DFT results

- Cl at the Rh/TaN coincidence phase boundary, (111) plane of Rh against the N-terminated (0001) plane of WC-type TaN, most stable solute position, Γ = 1/1.00 atoms/nm², 16:13 interface supercell, twisted by 13.9°, TaN lattice strained 1.5% and 1.5%: r²SCAN (remark: an idealized interface, with no sites tried inside the TaN) shortest Cl-Rh distance from the solute 2.35 Å, shortest Cl-N distance from the solute 2.80 Å, Bader charge of the Cl solute -0.39 e, Voronoi volume of the Cl solute 13.8 Å³
- Cl solute at the fcc Rh Σ5 (001) twist grain boundary, most stable solute configuration, Γ = 1/0.72 atoms/nm²: r²SCAN shortest Cl-Rh distance from the solute 2.26 Å, Bader charge of the Cl solute -0.41 e, Voronoi volume of the Cl solute 15.3 Å³